[ΔSCF r2SCAN with Berry-phase dipoles] OV⁰ in 3C-SiC at (+0.4, +0.4, 0)% strain: linear Stark dipole along the z axis = -0.662 D